DFT results

When an O atom (in AlCl3HHfO2; bonded to H and Al; accepting an H bond from O) of the adsorbed product of the step Al-O-H* + HfCl4 → Al-O-HfCl3* + HCl (earlier: AlMe3 monomer binds at O-H and loses Me as CH4, then H2O replaces the grafted group's Me with OH, releasing CH4 (twice)) on low-cristobalite SiO₂ (101) facet terminated by single silanols at 4.9/nm² (coverage = 0.61/nm2) is calculated with PBEsol ΔSCF on r2SCAN+rVV10 geometries (remark: its lab check passed, but had no case like this; the product may have lower forms), the O 1s core-level binding energy (CLBE, from the surface's pre-adsorption vacuum level, aligned to one measured peak) is 537.86 eV and the O 1s core-level shift with respect to the substrate line is -0.09 eV.